First-principles data

Within DFT (r2SCAN), an O atom (bonded to 1 In, 1 Ga and 1 Zn; 3.26 Å from the defect) at an O vacancy (charge +2; the missing O was bonded to 1 In and 3 Zn; nearest metals Zn at 2.0 Å, In at 2.2 Å, Zn at 2.4 Å, Zn at 2.7 Å and Zn at 3.3 Å) in amorphous InGaZnO4 (remark: such values missed their lab check; a learned potential made the glass; includes a lasting rearrangement of the glass; the sign means little, as η is near 1) is found to have a C_Q (e²qQ/h) of ¹⁷O of -3.04 MHz and an electric-field-gradient (EFG) asymmetry η of 0.94.
An O atom (bonded to 2 Ga and 1 Zn; 3.78 Å from the defect) at interstitial H (charge -1; as a hydroxyl; nearest metals Zn at 2.4 Å, Zn at 2.5 Å, In at 2.6 Å, In at 2.8 Å and In at 3.0 Å) in amorphous In-Ga-Zn oxide (In:Ga:Zn = 2:1:1) was studied in LAK on r2SCAN geometries (remark: such values missed their lab check; a learned potential made the glass; metals trap two of the electrons, and in HSE06 such forms are almost never as stable as charge +1), where its C_Q (e²qQ/h) of ¹⁷O equals 3.64 MHz.